DFT results

ordered Cd₀.₅Hg₀.₅SnS in Pm, monoclinic by r2SCAN (remark: doubtful: it includes the strain energy of another functional's geometry) → mixing enthalpy with respect to P21/m HgSnS and P21/m CdSnS 4.245 meV per atom